First-principles data

GFN1-xTB (tight binding) predicts that WMoS2Se2 [Pm] (+3% biaxial strain in the (001) plane) (remark: doubtful: it relaxed to a cell whose proportions differ from the given one's by over 8%) has an atomic volume of 19.2 Å³/atom.